First-principles data

formula & space group & case & theory & remark & surface formation energy [J m⁻²] \\
\hline
K$_{3}$WS$_{4}$ (001) surface & I$\bar{4}$3m & 11.4 Å thick layer & WC & doubtful: it includes the strain energy of another functional's geometry & 0.25 \\
VOF & P41212 & (001) surface, 4.6 Å film & r²SCAN & - & 1.70 \\
BaAu$_{2}$GaAl (100) surface & P4/nmm & 4.6 Å thick layer & GGA-PBEsol & - & 0.82 \\
GaI$_{2}$ (100) surface & C2 & 16.5 Å thick layer & r²SCAN+rVV10 & - & 0.14 \\